[GGA-PBEsol] NaPbIrH₆ (F4̄3m): shear modulus (Hill average) = 16.08 GPa, Young's modulus (Hill average) = 42.96 GPa, elastic constant C11 = 71.16 GPa, elastic constant C12 = 29.93 GPa, elastic constant C44 = 13.60 GPa
[DFT-LDA] PtNi₆Ge (P6̄m2), neutral interstitial H atom, 24-atom supercell (remark: doubtful): net spin moment of the cell = 0.952 μB
[HISS] CoNiAs (P6̄2m), neutral interstitial H atom, 27-atom supercell: density of states within about 0.4 eV of the Fermi level = 0.262 states/eV per atom
[GGA-PBEsol] MoCo3Al2 (P4/mmm), (110) surface, 9.7 Å film: mean distance to the nearest neighbour = 2.425 Å, distance between the film's outermost nuclei = 8.122 Å, shortest distance between two atoms = 2.365 Å
[HSE06 hybrid DFT] BaMgAu (P-6m2), neutral C interstitial, 24-atom cell: density of states within about 0.4 eV of the Fermi level = 0.538 states/eV per atom
[r2SCAN-L] Sc2C (P-3m1), Nb substituting for Sc, 1 in 18: density of states within about 0.4 eV of the Fermi level = 0.829 states/eV per atom
[B3PW91] PbSi₂Ge₃ (C222₁): calculated band gap = 0.9 eV
[GGA-PBEsol] Rb₂NaAsF₆ (Fm3̄m), Na-site Cd, 1 out of 4: substitution energy = 4.0 eV
[PET-MAD-S 1.6 (machine-learned potential)] (010)-oriented CsGeTaS₅ surface (P1̄), film thickness 13.2 Å: surface energy = 0.3 J/m2
[r2SCAN meta-GGA] W₃Mo₂S₁₀, neutral W antisite on the Mo site (site 1 of 2) in a sheet, 30-atom supercell, elemental reference states: formation energy = 0.2 eV
[r2SCAN meta-GGA] breathing pyrochlore CuGaCr₄S₈, neutral Cu antisite on the S site (next to 3 Cr and 1 Cu), 28-atom supercell (remark: not the ground state): mean outward shift of the defect site's first shell of neighbours = 0.134 Å, largest shift of a host atom = 0.453 Å
[GW (G₀W₀@r2SCAN)] Bi₃SbO₂S₄ (Cm): onset of strong absorption (10 per μm) = 2.584 eV, reflectance at 589 nm = 32.50 %, refractive index at 589 nm = 3.652, extinction coefficient at 589 nm = 0.003, refractive index at 193 nm = 1.335, extinction coefficient at 193 nm = 2.064
[BEEF-vdW] Y₈BiTe₄Se₃ (R3̄m): density of states within about 0.4 eV of the Fermi level = 0.488 states/eV per atom
[GGA-PBEsol] trizinc divanadate (Zn₃V₂O₈) (Cmce), Zn-site In (site 1 of 2), 1 out of 6: net spin moment of the cell = 0.997 μB, largest spin moment on one atom = 0.255 μB
[HLE17] Ta5NbAs3P3 (P3m1): density of states within about 0.4 eV of the Fermi level = 0.328 states/eV per atom
[GGA-PBEsol] pentavanadium trisilicide (V₅Si₃) (I4/mcm), (101) slab, film thickness 6.3 Å: density of states within about 0.2 eV of the Fermi level = 0.928 states/eV per atom